Calculated properties

We ran DFT-r2SCAN on the (10-12) surface of SrAl3 in P63/mmc and found that its γ_surf is 0.79 J/m^2.
In the lab, O3W (P21/c) shows a bulk modulus of 27 GPa. We ran r2SCAN+U on O3W in P2/c and found that its compression modulus is 134 GPa.